Computed values

With DFT-PBEsol, we obtain for intermetallic PtAl7 (Fm-3m, No. 225) a bulk modulus of 113 GPa. Calculations on titanium tantalum aluminum carbide (Ti5TaAl2C4) (P-3m1, No. 164) with DFT-PBEsol yield a bulk modulus of 174 GPa. With DFT-HSE06, we obtain for intermetallic NbTiMo2 (F-43m, No. 216) a bulk modulus of 213 GPa. Calculations on K4H2ClBr (P2/m, No. 10) with DFT-PBEsol yield a bulk modulus of 15 GPa. Calculations on As4SeS3Br4 (Cm, No. 8) with rVV10 yield a bulk modulus of 24 GPa. With DFT-r2SCAN, we obtain for Ga2AlPAs2 (Imm2, No. 44) a bulk modulus of 79 GPa. Calculations on ordered SrAs0.25P2.75 (P1, No. 1) with PET-OMat-S (machine-learned potential) yield a bulk modulus of 30 GPa. Calculations on strontium cobalt gold oxide (Sr2CoAuO) (P4/mmm, No. 123) with DFT-PBEsol yield a bulk modulus of 71 GPa. Calculations on GaAlB2N4 (Amm2, No. 38) with DFT-PBEsol yield a bulk modulus of 267 GPa. Calculations on Li2ZnBr4 (I-4) with optB88-vdW yield a bulk modulus of 18 GPa. With DFT (LDA), we obtain for ruthenium aluminum germanide (Ru4Al3Ge) (Im-3m, No. 229) a bulk modulus of 242 GPa. With MACE-MPA-0 (machine-learned potential), we obtain for scandium zinc gallium oxide (ScZn3GaO6) (R3m, No. 160) a bulk modulus of 147 GPa. Calculations on Mo3SnS7Te (P3m1, No. 156) with rVV10 yield a bulk modulus of 52 GPa. Calculations on scandium sulfide (Sc2S3) (Immm, No. 71) with DFT-r2SCAN yield a bulk modulus of 64 GPa. Calculations on Y4P3Se (I4/mmm, No. 139) with SevenNet-0 (machine-learned potential) yield a bulk modulus of 86 GPa. Calculations on sodium scandium bismuth oxide (NaScBi2O6) (R3, No. 146) with DFT-PBEsol yield a bulk modulus of 103 GPa. With MACE-MPA-0 (machine-learned potential), we obtain for Hg4S2SeTe (Cm, No. 8) a bulk modulus of 40 GPa. Calculations on intermetallic MgScInGa (Pmmm, No. 47) with DFT-HSE06 yield a bulk modulus of 67 GPa. With DFT-PBEsol, we obtain for BaSrZn2SiGe (P3m1, No. 156) a bulk modulus of 51 GPa. With MACE-MPA-0 (machine-learned potential), we obtain for Na6B2AsP3 (R3, No. 146) a bulk modulus of 30 GPa. With PET-OMat-S (machine-learned potential), we obtain for intermetallic W3RhAl4 (Cmmm, No. 65) a bulk modulus of 178 GPa. With MACE-MPA-0 (machine-learned potential), we obtain for SrNi2Si2N (I4/mmm, No. 139) a bulk modulus of 89 GPa. With DFT-PBEsol, we obtain for Cd4ZnTe5 (Imm2) a bulk modulus of 43 GPa. With SevenNet-0 (machine-learned potential), we obtain for Pd3CuAg2O6 (P2/m) a bulk modulus of 124 GPa. Calculations on BaMnWO6 (P312) with CHGNet 0.3.0 (machine-learned potential) yield a bulk modulus of 74 GPa. With DFT-PBEsol, we obtain for hafnium tantalum niobium carbide (Hf2TaNbC4) (Cmmm, No. 65) a bulk modulus of 290 GPa. Calculations on intermetallic Pd7Ir (Fm-3m, No. 225) with DFT-PBEsol yield a bulk modulus of 227 GPa. With DFT-PBEsol, we obtain for intermetallic LaYZn2In2 (P-3m1, No. 164) a bulk modulus of 67 GPa. Calculations on InAlBAs3 (P3m1) with DFT-PBEsol yield a bulk modulus of 73 GPa. With DFT-PBEsol, we obtain for Hf3WO8 (Immm) a bulk modulus of 235 GPa. With PET-MAD-S 1.6 (machine-learned potential), we obtain for InGa4AlAs6 (P3m1) a bulk modulus of 63 GPa. Calculations on intermetallic LiMgCuSn (F-43m, No. 216) with DFT (LDA) yield a bulk modulus of 71 GPa.